r2SCAN gives LiCuAl<sub>2</sub>Se<sub>4</sub> (I-4) (remark: without LO-TO splitting) a highest zone-center phonon of 382 cm-1.
rev-vdW-DF2 gives AlB<sub>2</sub>N<sub>3</sub> (Cm) (-1% uniaxial strain along [100]) (remark: without LO-TO splitting) a highest zone-center phonon of 1291 cm-1.
PET-OMat-S (machine-learned potential) predicts that AuAg<sub>2</sub>Sn (P4/mmm) (remark: without LO-TO splitting) has a highest zone-center phonon of 132 cm-1.
SevenNet-l3i5 (machine-learned potential) gives Ta<sub>2</sub>NbMoC<sub>3</sub> (R3m) (remark: without LO-TO splitting) a highest zone-center phonon of 613 cm-1.